First-principles data

compound, case, theory, remark, top zone-centre optical mode [1/cm]
stannite-type Cu₂HgSnTe₄, under +2.25% shear between [110] and [001], r2SCAN meta-GGA, without LO-TO splitting, 187